{"compound": "wurtzite MgO", "space_group": "P63mc", "method": "PBE+D3(BJ)", "orientationally averaged effective hole mass (harmonic average) [m0]": 1.016}
{"compound": "rhombohedral ScAl₂GaO₆", "space_group": "R3, rhombohedral", "system": "+1.12% shear strain between [1-100] and [0001]", "method": "PBEsol", "remark": "doubtful", "orientationally averaged effective hole mass (harmonic average) [m0]": 4.295}
{"compound": "tetragonal BaSrZr₂O₆", "space_group": "P4/mmm, tetragonal", "method": "PBEsol", "remark": "doubtful", "orientationally averaged effective hole mass (harmonic average) [m0]": 1.233}
{"compound": "tetragonal SrTiO₃ (strontium titanium trioxide)", "space_group": "P4mm, tetragonal", "system": "+1.6% biaxial strain in the (001) plane, other dimensions held", "method": "PBEsol", "remark": "doubtful", "orientationally averaged effective hole mass (harmonic average) [m0]": 1.176}
{"compound": "monoclinic GeSi₃O₈", "space_group": "C2/m, monoclinic", "system": "+0.5% biaxial strain in the (001) plane", "method": "PBEsol", "orientationally averaged effective hole mass (harmonic average) [m0]": 1.252, "E_strain [meV/atom]": 0.647, "mean in-plane stress (negative in compression) [GPa]": 2.622}
{"compound": "tetragonal KGe₂Br₅", "space_group": "I4/mcm, tetragonal", "method": "r²SCAN", "orientationally averaged effective hole mass (harmonic average) [m0]": 2.098}
{"compound": "rhombohedral Mg₂LaTaO₆", "space_group": "R-3, rhombohedral", "system": "-2% biaxial strain in the (0001) plane", "method": "PBEsol", "remark": "doubtful", "orientationally averaged effective hole mass (harmonic average) [m0]": 1.596}
{"compound": "monoclinic MgPb₃ZnTe₅", "space_group": "Cm, monoclinic", "method": "PBEsol", "orientationally averaged effective hole mass (harmonic average) [m0]": 0.246}
{"compound": "GeSi2O6", "space_group": "C222", "method": "PBEsol", "remark": "doubtful", "orientationally averaged effective hole mass (harmonic average) [m0]": 2.977}
{"compound": "monoclinic LiAgF₂", "space_group": "Cm, monoclinic", "system": "-1.6% uniaxial strain along [100]", "method": "AM05", "remark": "doubtful", "orientationally averaged effective hole mass (harmonic average) [m0]": 4.000}
{"compound": "orthorhombic LuTaO₄ (lutetium orthotantalate)", "space_group": "Cmmm, orthorhombic", "method": "r²SCAN", "orientationally averaged effective hole mass (harmonic average) [m0]": 2.181}
{"compound": "trigonal GeBi₂Sb₂Te₇", "space_group": "P3m1, trigonal", "method": "LDA", "remark": "doubtful: the gap is so narrow that the bands may be inverted", "orientationally averaged effective hole mass (harmonic average) [m0]": 0.077}
{"compound": "trigonal MgZnTe₂", "space_group": "P3m1, trigonal", "system": "-1.2% biaxial strain in the (0001) plane", "method": "LDA", "orientationally averaged effective hole mass (harmonic average) [m0]": 0.303, "E_strain [meV/atom]": 2.234, "mean in-plane stress (negative in compression) [GPa]": -1.008}
{"compound": "monoclinic Ge₃CO₈", "space_group": "C2, monoclinic", "method": "PBEsol", "remark": "doubtful", "orientationally averaged effective hole mass (harmonic average) [m0]": 2.990}
{"compound": "monoclinic Sn₃CdO₄", "space_group": "Cm, monoclinic", "system": "on the lattice of Sn3GeO4", "method": "rev-vdW-DF2", "orientationally averaged effective hole mass (harmonic average) [m0]": 1.206}
{"compound": "hexagonal In₂GaAlO₆", "space_group": "P-6m2, hexagonal", "system": "+1.6% uniaxial strain along [0001], other dimensions held", "method": "PBE", "remark": "doubtful", "orientationally averaged effective hole mass (harmonic average) [m0]": 2.027}
{"compound": "trigonal AsSbCl₃I₃", "space_group": "P3, trigonal", "method": "PBE+D3(BJ)", "remark": "doubtful", "orientationally averaged effective hole mass (harmonic average) [m0]": 1.623}
{"compound": "rhombohedral MgZn₄S₅", "space_group": "R3m, rhombohedral", "method": "LDA", "orientationally averaged effective hole mass (harmonic average) [m0]": 0.430}
{"compound": "orthorhombic HfZrTi₂O₈", "space_group": "C222, orthorhombic", "system": "+1% biaxial strain in the (100) plane", "method": "GLLB-SC", "remark": "doubtful", "orientationally averaged effective hole mass (harmonic average) [m0]": 3.805}
{"compound": "SnPtS₄", "system": "nanosheet, +3% uniaxial strain along a shortest lattice vector", "method": "PBEsol", "orientationally averaged effective hole mass (harmonic average) [m0]": 0.497, "E_strain [meV/atom]": 8.212, "2D uniaxial stress σ (positive in tension) [N/m]": 2.411}
{"compound": "rhombohedral Cs₄SnGeCl₁₂", "space_group": "R-3m, rhombohedral", "method": "LDA", "remark": "doubtful", "orientationally averaged effective hole mass (harmonic average) [m0]": 2.064}
{"compound": "rhombohedral Li₂TaNbO₆", "space_group": "R3, rhombohedral", "method": "PBEsol", "orientationally averaged effective hole mass (harmonic average) [m0]": 1.945}
{"compound": "trigonal HgZnS₂", "space_group": "P3m1, trigonal", "method": "r²SCAN", "orientationally averaged effective hole mass (harmonic average) [m0]": 0.243}
{"compound": "triclinic SnSiGe₂O₈", "space_group": "P-1, triclinic", "system": "+1% biaxial strain in the (001) plane", "method": "r²SCAN", "orientationally averaged effective hole mass (harmonic average) [m0]": 1.375, "E_strain [meV/atom]": 2.354, "mean in-plane stress (negative in compression) [GPa]": 4.286}
{"compound": "monoclinic InGaAl₄N₆", "space_group": "Cm, monoclinic", "system": "-0.8% biaxial strain in the (100) plane", "method": "PBEsol", "remark": "doubtful", "orientationally averaged effective hole mass (harmonic average) [m0]": 0.890}
{"compound": "orthorhombic KScHf₂O₆", "space_group": "Amm2, orthorhombic", "system": "at 2.5 GPa", "method": "PBEsol", "orientationally averaged effective hole mass (harmonic average) [m0]": 1.743}
{"compound": "rhombohedral InGaN₂", "space_group": "R-3m, rhombohedral", "method": "r2SCAN+rVV10", "orientationally averaged effective hole mass (harmonic average) [m0]": 0.602, "polycrystalline shear modulus in the Voigt-Reuss-Hill approximation [GPa]": 112.2, "Young's modulus (Voigt–Reuss–Hill average) [GPa]": 286.1, "C11 [GPa]": 375.2, "C12 [GPa]": 159.4}
{"compound": "KBe2BO3F2", "space_group": "R32", "system": "+1.6% uniaxial strain along [11-20], other dimensions held", "method": "mBJ", "orientationally averaged effective hole mass (harmonic average) [m0]": 4.156}
{"compound": "orthorhombic SiO₂ (silicon(IV) oxide)", "space_group": "C222₁, orthorhombic", "system": "-1.5% biaxial strain in the (100) plane", "method": "r²SCAN", "remark": "doubtful", "orientationally averaged effective hole mass (harmonic average) [m0]": 2.510}
{"compound": "orthorhombic Sr₂BiTaO₆", "space_group": "Pmm2, orthorhombic", "method": "PBEsol", "remark": "doubtful", "orientationally averaged effective hole mass (harmonic average) [m0]": 1.153}
{"compound": "PbTiO3", "space_group": "R3m", "method": "PBE", "orientationally averaged effective hole mass (harmonic average) [m0]": 0.581}
{"compound": "orthorhombic CsGeClI₂", "space_group": "Pmmm, orthorhombic", "method": "RPBE+D3", "orientationally averaged effective hole mass (harmonic average) [m0]": 0.336}